r2SCAN+rVV10 run on bare Cu(111) slab, reaction AlH3(NMe3) → AlH3* + NMe3* (AlH3(NMe3) = trihydrido(trimethylamine)aluminium), 0.88 nm² cell (remark: the saddle may be that of another motion) finished: Bader charge of the reacting Cu atom at the transition state = 0.05 e, Bader charge of the reacting Al atom at the transition state = 2.16 e, Bader charge of the reacting N atom at the transition state = -1.05 e